reaction ZrBr4(g) + 4 SiH2I2(g) → ZrSi2(s) + 2 SiBr2(g) + 4 H2(g) + 8 I(g) by RPBE//rev-vdW-DF2 (remark: this method missed its lab check, putting depositions too far uphill) => electronic reaction energy 16.55 eV, reaction free energy with each gas at 1 bar (200 °C) 11.90 eV, reaction free energy with each gas at 1 bar (300 °C) 10.96 eV, reaction free energy with each gas at 1 bar (400 °C) 10.02 eV